## Sr(H2PO2)2 (C2/c)
r²SCAN+rVV10 results
mean electron mass: 1.90 m_e

## AgBiP<sub>2</sub>S<sub>6</sub> (P-1)
r²SCAN+rVV10 results
mean electron mass: 0.44 m_e

## sodium barium protactinium sulfide Na<sub>3</sub>Ba<sub>2</sub>PaS<sub>6</sub> (C2/m)
r²SCAN+rVV10 results
mean electron mass: 37.00 m_e

## molybdenum oxide Mo<sub>2</sub>O<sub>3</sub> (R-3c)
r²SCAN+U results
mean electron mass: 2.10 m_e

## K2CuF8 (C2/m)
r2SCAN results
mean electron mass: 4.10 m_e

## NH<sub>4</sub>Cl·NH<sub>3</sub> (Pca2<sub>1</sub>)
r²SCAN+rVV10 results
mean electron mass: 0.54 m_e

## lithium silver protactinium sulfide Li<sub>2</sub>AgPaS<sub>4</sub> (P2/m)
r2SCAN results
mean electron mass: 8.20 m_e

## FePdTeO6 (P42nm)
r²SCAN+U results
mean electron mass: 1.60 m_e